cubic Zn-La-Y-Al compound ZnLaYAl (space group F-43m) by RPA@r2SCAN -> formation energy -0.38 eV/atom
monoclinic magnesium metavanadate (MgV2O6) (space group C2/m), +0.8% (001) biaxial strain by PBEsol (remark: doubtful: this method may have relaxed the cell to another structure than the given one) -> lowest optical phonon at the zone centre (negative if imaginary) 83.72 cm⁻¹, mean electronic relative permittivity 4.074
hexagonal Mg-Sr-Cu compound MgSrCu2 (space group P63/mmc) by PBEsol -> bulk modulus 43 GPa
tetragonal Zn5S4Te (space group I-4) by PBEsol -> bulk modulus 71 GPa
ScNb2Mn3 (space group P4/mmm) by r²SCAN -> density 6.355 g/cm³, mean distance to the nearest neighbour 2.734 Å, lattice constant a 3.279 Å, lattice constant c 9.616 Å, mean distance from the Sc site to its 8 nearest neighbours 3.041 Å
cubic Zn-Zr-Ru-Rh compound ZnZrRuRh (space group F-43m) by r2SCAN-L -> calculated band gap 0.00 eV
Cu2InGaSe2Te2 (space group C2), +3% biaxial strain in the (001) plane by B3PW91 -> calculated band gap 0.97 eV
cubic Al4SbAs3 (space group Pm-3m) by HSE06 -> formation energy -0.15 eV/atom
rhombohedral Ca2Pt3Si (calcium platinum silicide) (space group R-3m) by r²SCAN -> density 10.71 g/cm³, mean distance to the nearest neighbour 2.700 Å, lattice constant a 5.571 Å, lattice constant c 12.00 Å, mean distance from the Pt site to its 12 nearest neighbours 2.906 Å
trigonal Ba2CaSe3 (barium calcium selenide) (space group P-3m1) by N12 (remark: without LO-TO splitting) -> highest zone-center phonon 208 cm-1
rhombohedral zinc selenide (ZnSe) (space group R3m) by HSE06 -> calculated band gap 2.46 eV [measured: ZnSe (phase not stated): band gap 2.7 eV (300 K, direct; zincblende and wurtzite not distinguished)]
monoclinic Zr-Ti-Zn compound ZrTiZn10 (space group C2/m) by SOGGA -> density of states within about 0.4 eV of the Fermi level 0.412 states/eV per atom, energy of mixing from TiZn5 and ZrZn5 in the Cmmm structure 6.182 meV/atom